Q: What does r2SCAN+rVV10 give for AgHgSI (P2_12_12_1)?
A: The effective hole mass parallel to b is 0.84 m_0, the c-axis hole effective mass is 3.5 m_0 and the a-axis hole effective mass is 7.1 m_0.